DFT results

With r²SCAN-D4//ωB97X-D3(BJ), we obtain for the gas-phase dissociative electron attachment e⁻ + SeH(iPr) → SeH + iPr⁻ (remark: not checked against measurements) a thermochemical threshold E$_{th}$(0 K) of 2.78 eV.
With optB88-vdW//r²SCAN+rVV10, we obtain for the reaction O-H* + HfCl4 → O-HfCl3* + HCl at a full inhibitor layer of ethanethiol (bound by EtSH + OH* → C2H5S* + H2O; 3.3 per nm²), less one molecule per cell, on amorphous HfO$_2$ with 6.7 OH/nm² (simulation cell cross-section 1.19 nm²) (remark: not checked against measurements; one patch of a glass that a learned potential made) an apparent activation energy relative to the separated reactants of -0.60 eV, an activation barrier relative to the adsorbed state of 1.37 eV, a ΔE$_{TS}$, inhibited minus uninhibited surface, each at its best site of 0.89 eV and a net reaction energy with reactants and products at infinite separation of -0.53 eV.
Calculations on the reaction [S]* + Mo(C6H6)2 → [S]Mo(C6H6)* + C6H6 at a full inhibitor layer of butanethiol (bound by BuSH → C4H9* + S* + ½ H2; 2.7 per nm²) on bare tungsten(110) (simulation cell cross-section 1.48 nm²) with rev-vdW-DF2//r²SCAN+rVV10 (remark: not checked against measurements; a structure isn't fully relaxed) yield a net reaction energy with reactants and products at infinite separation of 1.33 eV.
With HSE06, we obtain for the oxygen vacancy in beta-gallium oxide (O site with 4 Ga ligands, mean bond length 2.01 Å, net spin moment 0 μB when the charge is +2 and 1 μB when it is +1, metastable geometry at charge +1) (remark: one charge is never the lowest (negative U); such values missed their lab check) a reorganisation energy λ for q = +2, starting at the q = +1 equilibrium geometry of 1.05 eV, a S (q = +2, from the q = +1 geometry) of 30, an effective phonon energy at charge +2, +2/+1 configuration coordinate of 28 meV and an effective phonon energy at charge +1, +2/+1 configuration coordinate of 22 meV.